{"compound": "K3BaSe2I", "space_group": "P4/mmm, no. 123", "system": "in the K3BaSe2Br lattice", "method": "B3LYP", "theoretical Eg (direct) [eV]": 2.112}
{"compound": "wurtzite CdS", "measured": "band gap 2.4 eV (bulk)", "method": "PBE0", "theoretical Eg (direct) [eV]": 2.817}
{"compound": "paraelectric LiNbO3", "space_group": "R-3c", "measured": "LiNbO3 (R3c): smallest direct gap 4.0 eV (single crystal, 298 K, direct transition)", "method": "PBEsol", "theoretical Eg (direct) [eV]": 2.646}
{"compound": "InAuS3", "space_group": "Cc", "system": "-1.5% biaxial strain in the (001) plane", "method": "HSE06@PBE", "theoretical Eg (direct) [eV]": 2.397}